{"compound": "hexagonal lanthanum sesquioxide", "space_group": "No. 164", "method": "HSE", "theoretical E_g [eV]": 5.3, "measured": "band gap 6.0 eV (indirect, approximate)"}
{"compound": "Mn6Ge2P", "space_group": "No. 189", "method": "HSE", "net spin moment [Bohr magnetons per atom]": 2.2}